Simulation summary

DFT (PBEsol) predicts that a neutral N interstitial in BaCa3Pd8 in P3m1 (36-atom cell, from the pure elements) has an energy of formation of 0.49 eV.
optB88-vdW predicts that Br_{Te} (site 3 of 3) in a sheet of HfZr₂Se₃Te₃ (1 in 9) (remark: doubtful: it includes the strain energy of another functional's geometry) has a ΔE_sub of -1.18 eV.
PET-MAD-S 1.6 (machine-learned potential) predicts that the (100) surface of tetragonal Sc₄AsTe₃ in #139 (14.2 Å film) has an E_surf of 0.36 J/m2.
MACE-MPA-0 (machine-learned potential) gives Ti_{Ga} in tetragonal MnGaGe in #129 (1 in 8) a ΔE_sub of -0.44 eV.
DFT (PBEsol) predicts that the (110) surface of cubic Cs₂GeBr₆ in #225 (15.1 Å film) has a conduction band minimum below the vacuum level of 5.45 eV.
hybrid DFT (HSE06) gives a (10-10) film of Ca2RhZn3 (about 9 Å thick (on the ordered crystal's own axes)) a calculated electronic band gap of 0.00 eV.
DFT (PBEsol) gives In_{Zr} in orthorhombic ZrO₂ in #29 (1 in 8) a total magnetic moment per cell of 0.999 μ_B and a largest on-site spin moment of 0.118 μ_B.
HSE03 predicts that orthorhombic LiY in #65 (remark: doubtful: the cell and its end members may not have kept one structure) has a mixing energy relative to Li and Y in the P63/mmc structure of 122.7 meV atom⁻¹.
r²SCAN+D3(BJ)-ATM predicts that F_{O} (3-fold site) in rhombohedral SrMgS₂O₈ in #148 (1 in 24) has a total magnetic moment per cell of 1 μ_B and a largest on-site spin moment of 0.161 μ_B.
r²SCANh predicts that a neutral Th-on-K antisite (site 2 of 2) in K2ThSnSe4 in P2/m (32-atom cell) has a calculated largest gap near E_F of 0.947 eV and a calculated HOMO-LUMO gap of 0.000 eV.
DFT (r2SCAN) predicts that Sb_{S} (2-fold site) in a sheet of Sn₂S₃ (1 in 18) has an a of 3.746 Å, a b-axis length of 10.69 Å, a geometric thickness (center to center of the outermost atoms) of 4.227 Å, an average nearest-neighbor distance at the 2-coordinate dopant site of 2.911 Å and a ΔA_atom/A_atom of 1.181 %.
hybrid DFT (HSE06) predicts that the (100) surface of Pt7Ga2Sn in I4/mmm (8.1 Å film) (remark: doubtful: it includes the strain energy of another functional's geometry) has an E_surf of 1.67 J/m2.